First-principles data

clean W(110) compared with amorphous HfO<sub>2</sub> with an OH density of 6.7 nm⁻², initial uptake of tetrakis(dimethylamido)hafnium after the inhibitor 3-hexyne (100 Pa; a layer with a one-molecule gap in each cell wherever it stays), precursor supplied at 10 Pa by transition-state theory on r2SCAN+rVV10 (no better than guessing on published processes) (remark: this method missed its lab check on sticking probabilities; first steps on ideal surfaces, not a film's selectivity; one patch of a glass that a learned potential made; this approach missed its lab check on selectivity; uptake on W(110) is rough) → log10 of the uptake rate on W(110) over that on HfO2 (150 °C) -7.4, log10 of the uptake rate on W(110) over that on HfO2 (250 °C) -8.1, log10 of the uptake rate on W(110) over that on HfO2 (350 °C) -8.4
rhodium (211) substrate carrying an adsorbed layer of atomic fluorine, cell cross-section 1.07 nm^2 by r2SCAN+rVV10//rev-vdW-DF2 (remark: lies above a mixture of thinner and denser layers in rev-vdW-DF2; the slab's lower magnetic state isn't used) → mean formation energy per adsorbate (11.2 per nm², against F2(g)) -2.78 eV